DFT results

Ti2NbPd [P4/mmm] / HSE06 / electronic DOS in a window of about ±0.2 eV centered on the Fermi energy: 0.651 states/eV per atom / average Fermi velocity: 5.136 10⁵ m/s
Pd₄Te [P4̄2₁c], (101) surface plane, thickness t = 7.9 Å / vdW-DF3-opt1 / electronic DOS in a window of about ±0.2 eV centered on the Fermi energy: 0.791 states/eV per atom
Zn₃STe₂ [P6₃mc], point defect S_Te× (site 1 of 2), 36-site supercell / HSE06 / computed width of the largest electronic gap close to EF: 1.274 eV / computed energy of the lowest unoccupied state relative to the highest occupied state: 1.274 eV
Mo₃B₂ [P4/mbm], point defect Y_Mo (6-fold site), site fraction 1/18 / r2SCAN / a-axis lattice constant: 6.041 Å / cell parameter along the c axis: 3.190 Å / mean dopant–neighbour distance over the 6 closest atoms: 2.498 Å / lattice volume change on a per-atom basis: 2.425 %
florenskyite (FeTiP), (001) surface plane, thickness t = 13.4 Å / optB88-vdW / WF: 3.55 eV
PdCa₄O₆ [R3̄c], point defect La_Ca (6-fold site), site fraction 1/16 / PBEsol / substitutional energy: 0.13 eV
NiTi₃S₆ [R3̄], (112̄0) surface plane, thickness t = 5.8 Å / r2SCAN (remark: doubtful: the gap is so narrow that the bands may be crossed or inverted) / computed minimum direct band gap: 0.173 eV
MnY₂Se₄ [I4₁/amd] / r2SCAN / a-axis lattice constant: 8.191 Å / cell parameter along the c axis: 11.58 Å
Al₆Ni₄CoRh [Pmm2], point defect Co_Al× (next to 6 Al, 2 Co, 4 Ni and 2 Rh), 24-site supercell / PBEsol (remark: doubtful) / total magnetization of the cell: 2.921 Bohr magnetons
AlIn₅As₃Sb₃ [Amm2] / HSE06 / computed VBM–CBM gap: 0.00 eV
CoLaN₃ [C2/m], (010) surface plane, thickness t = 6.0 Å / BLYP (remark: doubtful: it includes the strain energy of another functional's geometry) / E_surf: 0.68 J/m²
Ir5Pd [P-3m1], Pt substituting for Pd, 25% Pt / AM05 / electronic DOS in a window of about ±0.4 eV centered on the Fermi energy: 1.004 states/eV per atom
SnTe₂ [P3̄m1] / LDA / electronic DOS in a window of about ±0.2 eV centered on the Fermi energy: 0.552 states/eV per atom / average Fermi velocity: 9.277 10⁵ m/s
ZrSc₂YSb₂ [I4mm], point defect Nb_Zr, site fraction 1/5 / r²SCAN+SOC / substitutional energy: 1.44 eV
CuGe₂As₃ [Imm2] / r2SCAN / volume: 22.0 Å3/atom
Sr2TeBr2 [R-3m], sheet, 1 layer / SevenNet-l3i5+D3(BJ) (machine-learned potential) / cleavage energy: 0.19 J/m²
CuGaSi2O6 [R3], neutral Cu-on-Ga antisite, 40-atom cell / PBEsol+DMFT / max. long-lived d moment (PM state): 0.000 Bohr magnetons / max. instantaneous d moment: 0.128 Bohr magnetons
SnNiMg₁₄ [P6̄m2] / r2SCAN / electronic DOS in a window of about ±0.4 eV centered on the Fermi energy: 0.351 states/eV per atom
Al₆CuNi₄Rh [Amm2], point defect Ni_Al× (next to 6 Al, 6 Ni and 2 Rh), 24-site supercell / HSE06 / electronic DOS in a window of about ±0.4 eV centered on the Fermi energy: 0.303 states/eV per atom
Al₆GaP₃As₄ [P1̄], point defect V_P× (site 2 of 2), relative to the pure elements, supercell of 28 atoms / PBEsol / defect formation energy: 1.09 eV
Cu₂NiCo₂Ru₃ [C222] / r²SCAN+rVV10 / electronic DOS in a window of about ±0.4 eV centered on the Fermi energy: 1.005 states/eV per atom / DOS spin polarization near EF: -16.43 % / maximum atom-resolved spin moment: 1.947 Bohr magnetons
Co₂VNbGe₂ [Pm], neutral antisite vanadium on the niobium sublattice (site 4 of 4), 48-site supercell / HSE06 / average displacement of first-nearest-neighbor atoms away from the defect site: -0.057 Å / maximum host-atom displacement: 0.058 Å
ZnAgPO₄ [I4̄], (100) surface plane, thickness t = 7.7 Å / HSE06 / VBM depth below vacuum: 7.96 eV
ZrTi3V2Si6 [Pm], neutral Zr-on-Ti antisite (next to 8 Si, 2 Ti and 2 Zr), 24-atom cell / r²SCAN+SOC / electronic DOS in a window of about ±0.4 eV centered on the Fermi energy: 0.586 states/eV per atom